Simulation summary

[rev-vdW-DF2] Si3H8 on Si-terminated C54 TiSi2(111) with preadsorbed CH3 (10.3 nm⁻²), cell cross-section 1.36 nm^2 (remark: this method missed its lab check on clean surfaces; the surface itself rearranges; it may split as it lands; an adsorbed state may be short-lived; the layer has a lower arrangement that the search missed; may include a further rebuilding of the surface; it binds differently on the clean surface): adsorption energy difference from the bare surface (positive if weaker) = 0.34 eV
[HSE06] AlN, point defect Au_Al, net spin moment: 1 μB for charge -1, 0 μB for charge -2 (remark: the carrier changes its orbital on the way; from an extrapolated curve; such barriers missed their lab check, and real ones can be far lower): classical activation energy for hole capture at charge -2, from the CC diagram = 1.37 eV
[r2SCAN+rVV10] clean Ir(100) surface after uptake of 10.2 N atoms/nm², 1.18 nm^2 surface supercell (remark: a rebuilt layer, which a real surface needn't reach; from a provisional projection): arithmetic mean of the N-Ir ICOHP over added N atoms bonded to 3 Ir = -5.05 eV, average covalent bond order ICOBI between N and Ir for newly added N bonded to 3 Ir = 0.69
[HSE06 ΔSCF on r2SCAN geometries] amorphous indium zinc oxide with an atomic In:Zn ratio of 1:5, Zn atom (with a share of the trapped electrons; neighbours O at 1.96, 2.03 and 2.24 Å; nearest metal Zn at 2.52 Å; 1.94 Å from the defect) at an O vacancy holding one H (charge -1; as H on metal; the missing O was bonded to 1 In and 3 Zn; nearest metals Zn at 1.7 Å, Zn at 1.9 Å, In at 2.1 Å, Zn at 2.6 Å and Zn at 2.9 Å) (remark: not checked against measurements; a learned potential made the glass; it may ionize in a larger cell; metals trap two of the electrons, and in HSE06 such forms are almost never as stable as charge +1; without the cell's charged background, about 0.2 eV higher per unit of positive charge): Zn 2p core-level binding energy shift relative to the Zn average in the defect-free film = -0.54 eV
[HSE06 ΔSCF on r2SCAN+rVV10 geometries] hydroxylated m-ZrO2(-111) at a bridging OH coverage of 4.5 nm⁻², Al atom (in CH3AlCl; bonded to C and Cl, and to 2 O of the surface) of the adsorbed product of the step O-H* + AlMe2Cl → O-AlMeCl* + CH4, adsorbed at an areal density of 0.75/nm² (remark: not checked against measurements; the product may have lower forms): Al 2p3/2 XPS chemical shift vs. gas-phase Al(CH3)2Cl (its Al bonded to 2 C and Cl) = -2.45 eV
[r2SCAN+rVV10//rev-vdW-DF2] the reaction AlI3* → AlI2* + I* on Al/Sc-terminated Al3Sc(111) precovered with 2.5 acac per nm², 2.03 nm² cell, acac: acetylacetonate (remark: the same calculation in rev-vdW-DF2 missed its lab check on clean surfaces' barriers; the layer rearranges into a higher form than its reference, and a lower one may exist; an adsorbed state may be short-lived): Ea from the adsorbed reactant = 0.04 eV
[ωB97M-V/SMD//B3LYP-D4] aqueous cleavage of the Zn-O bond of Zn(OH)(H2O)2-OZn(OH)(H2O)2 (a cluster model of an oxide of In, Ga, Zn or Sn, such as IGZO or ITO) by HF2⁻ with NH4⁺, via initial addition of the incoming ligand to the metal, 1 M etchant as a preformed complex, 3 added explicit waters (remark: this method missed its lab check; the metal has fewer neighbors than in many solids, so may react far more easily than its film; the metal may hold too few waters; ωB97M-V's barriers on metals are below measured ones; forms with a further bridge, which can be much lower, were left out): in vacuo electronic energy contribution to the free energy of activation at 25 °C = 57.2 kJ mol⁻¹, continuum solvation contribution to the Gibbs energy of activation at 25 °C = 2.0 kJ mol⁻¹, contribution of the zero-point energy change to the free energy of activation at 25 °C = -1.2 kJ mol⁻¹, thermal enthalpy contribution to ΔG‡ at 25 °C = -3.2 kJ mol⁻¹, entropy correction (-TΔS) to the Gibbs activation energy at 25 °C = 8.2 kJ mol⁻¹
[r2SCAN+rVV10] In2SSe2 quintuple layer of α-In2Se3 type (Se-In-Se-In-S from the top), uniform polarization switching at frozen lattice from the bottom-fourfold, top-sixfold state, s is the path length over every atom, polar form with fourfold metal below (remark: not checked against measurements): electrostatic potential jump across the slab at s = 4.97 Å, top minus bottom vacuum = 1.57 V
[HISS] Si, (Se_Si–Al_Si) defect complex, net spin moment: 0 μB for charge +1, 1 μB for charge 0 (remark: such values missed their lab check): reorganization energy in charge state +1, from the optimized geometry of charge state 0 = 0.05 eV, mean number of phonons emitted (Huang–Rhys factor) on relaxing in charge state +1 from the charge 0 geometry = 2.2, effective vibrational quantum ħΩ at charge +1 along the generalized coordinate Q between charge states +1 and 0 = 24 meV, reorganization energy in charge state 0, from the optimized geometry of charge state +1 = 0.05 eV, mean number of phonons emitted (Huang–Rhys factor) on relaxing in charge state 0 from the charge +1 geometry = 2.0, effective vibrational quantum ħΩ at charge 0 along the generalized coordinate Q between charge states +1 and 0 = 22 meV
[rev-vdW-DF2] CH3C(CH2)N* on Al/Cu-terminated η2-CuAl(001), Miller indices in the b < c < a setting (remark: this method missed its lab check): formation energy E_f with respect to gaseous CH4, NH3 and H2 = 1.75 eV
[r2SCAN] HfC [Fm-3m], In on Hf's site: In Bader charge = 1.38 e, local magnetic moment on In = 0 Bohr magnetons, relaxation volume ΔV_rel = 3.3 Å³, closest In-C contact = 2.40 Å
[PBEsol on rescaled r2SCAN geometries] TaAs [I41md], free-standing 0.59 nm thick (001) film, 4 atomic layers, unlike faces with the top one Ta-terminated, with 8.4 F atoms/nm² adsorbed in an ordered layer on the top face, 300 K, current along the more conductive in-plane <100> axis (remark: not checked against measurements): ballistic Landauer conductance per width = 4.46 G₀/nm, Sharvin conductance per unit area = 0.593 ×10¹⁵ S/m², ratio of ballistic conductance per cross-sectional area to that of the bulk = 14.6, conductivity ratio σ/σ_bulk assuming equal, constant relaxation times = 11.2, ballistic conductance relative to the clean film along the same crystal direction = 0.912